First-principles data

Within RPBE, a single Mo adatom on Cu(111) with Ge in a quarter of its top layer (remark: the same calculation in r2SCAN+rVV10 missed its lab check on metal adatoms; the added element's arrangement is assumed) is found to have an adsorption energy from the free atom (negative if bound) of -1.874 eV. Within PBEsol, Cl/Ru(0001) (single adatom) (remark: not checked against measurements) is found to have an adsorption energy from the free atom (negative if bound) of -4.250 eV. a single Mo adatom on W(110) with In in a quarter of its top layer was studied in r2SCAN+rVV10 (remark: this method missed its lab check on metal adatoms; the added element's arrangement is assumed), where its adsorption energy from the free atom (negative if bound) equals -4.793 eV. a single Co adatom on Ta(110) was studied in RPBE (remark: the same calculation in r2SCAN+rVV10 missed its lab check on metal adatoms; functionals disagree on its spin), where its adsorption energy from the free atom (negative if bound) equals -4.390 eV. Within r2SCAN+rVV10, a single Ru adatom on Mo(110) (remark: this method missed its lab check on metal adatoms) is found to have an adsorption energy from the free atom (negative if bound) of -6.214 eV. a single Ir adatom on Ir(111) with Pt in a quarter of its top layer was studied in RPBE (remark: the same calculation in r2SCAN+rVV10 missed its lab check on metal adatoms; the added element's arrangement is assumed), where its adsorption energy from the free atom (negative if bound) equals -4.839 eV.